Crystal; Symmetry; Theory; Mean distance from the Ni site to its 7 nearest neighbours [Å]
NiCoB2 (nickel cobalt boride); P21/m; DFT-PBEsol; 2.130
HfZrNi2Si4 (hafnium zirconium nickel silicide); Pm; DFT (LDA); 2.424